According to B3LYP-D4/C-PCM, the transition state in the aqueous cleavage of the Nb-N bond of NbO(OH)2-NHNbO(OH)2 (a cluster model of the oxidised surface of a nitride of Nb) by OH⁻ (3 further explicit waters, etchant at 1 mol/L, hydrolysis; at this point: Nb-N breaks) has a d(Nb–N) for the bond to the leaving group of 2.711 Å and a magnitude of the unstable-mode frequency of 222 1/cm.